With PBEsol, we obtain for tetragonal indium nitride (InN) (P4₂/mnm) a single-crystal elastic constant C44 of 42.73 GPa, a Poisson's ratio (Hill) of 0.340, a HV (empirical estimate) of 6.752 GPa, a longitudinal sound speed in the polycrystalline material of 5.294 km/s, a transverse acoustic velocity vT in polycrystalline form of 2.604 km/s and a Debye characteristic temperature from elastic data of 343.9 K. In the lab, InN (P63mc) shows a Vickers hardness of 11.2 GPa and a Debye temperature of 660 K (298 K).